Calculated properties

compound, symmetry, system, method, remark, result, measured
Fe1 H6 Sr2, Fm3̄m, "V_H (q = 0) center, supercell size: 36 atoms", r²SCAN+rVV10, -, net spin moment of the cell 1 μB; largest spin moment on one atom 0.541 μB, -
N2 Ta1 V1, Imm2, -, PBE, -, volume 9.9 Å³ per atom, -
A15 Cr₃Si, -, "Nb_Cr center, 8.33% Nb-doped", PBEsol, -, density of states within about 0.4 eV of the Fermi level 0.661 states/eV per atom, -
Se2 Si1, C2/c, "Fe_Si center, on 1 of 12 sublattice sites", PBE+D3(BJ), -, calculated widest gap near the Fermi level 0.268 eV; calculated gap between filled and empty levels 0.268 eV, undoped Se2 Si1 (phase not stated): band gap = 2.4 eV
ordered Li₂La₂Si₀.₅Ge₂.₅, Cm, -, HSE06, doubtful: it includes the strain energy of another functional's geometry, energy of mixing from Li2La2Ge3 and Li2La2Si3 in the Cmcm structure -5.194 meV/atom, -
Si4 Ti1 V1 (110) surface, F222, slab thickness = 4.1 Å, PBE, -, surface energy 2.11 J/m², -
Cd1 O1 (110) surface, F4̄3m, slab thickness = 10.8 Å, SevenNet-0 (machine-learned potential), -, surface energy 0.66 J/m², "Cd1 O1 (Fm-3m): mean surface energy = 0.5 J/m² (rough surface enthalpy from heat of dissolution of powder, heat of solution calorimetry)"
WSnS2Se2, P3m1, "neutral S vacancy (next to 3 W), 24-atom cell", rev-vdW-DF2, -, mean outward shift of the defect site's first shell of neighbours -0.007 Å; largest shift of a host atom 0.178 Å, -